Compound	System	Theory	Remark	Result
low-density amorphous InGaZnO$_4$ (5.24 g/cm³)	In atom (bonded to 6 O; 3.11 Å from the defect) at interstitial H (charge -1; as H on metal; nearest metals Zn at 1.6 Å, Zn at 1.7 Å, Ga at 3.0 Å, In at 3.1 Å and Zn at 3.1 Å)	LAK on r2SCAN geometries	such values missed their lab check, which had only other elements; a learned potential made the glass; usually not the lowest form at this charge; includes a lasting rearrangement of the glass; the sign means little, as η is near 1	C_Q(¹¹⁵In) 209 MHz
α-cristobalite SiO2(101) with 4.9 single silanols per nm²	O atom (in C3H7AlO; bonded to C and Al; accepting an H bond from O) of the adsorbed product of the step O-AlMe(OiPr)* + H → O-Al(OiPr)* + CH4 (earlier: AlMe2(OiPr) monomer binds at O-H and loses Me as CH4), coverage 0.61 per nm²	PBEsol ΔSCF on r2SCAN+rVV10 geometries	not checked against measurements; the product may have lower forms	shift in oxygen 1s binding energy from that of oxygen bonded to carbon and aluminum in dimethylaluminium isopropoxide vapour -0.02 eV